Computed values

At the PBE level, CaSbBr (space group Fmmm) shows an average DOS within approximately ±0.2 eV of the Fermi level of 0.261 states/eV per atom.
At the PBEsol level, CuAlOS (space group R3m) shows an average DOS within approximately ±0.2 eV of the Fermi level of 0.119 states/eV per atom.
According to PBE, W2CuAl5 (space group P4/mmm) (-0.8% uniaxial strain along [100]) has an average DOS within approximately ±0.2 eV of the Fermi level of 0.118 states/eV per atom, an E(ε) − E(0) of 0.447 meV/atom and a uniaxial stress (tension positive) of -1.306 GPa.
According to r2SCAN, TiAlN (space group P31m) has an average DOS within approximately ±0.2 eV of the Fermi level of 0.346 states/eV per atom.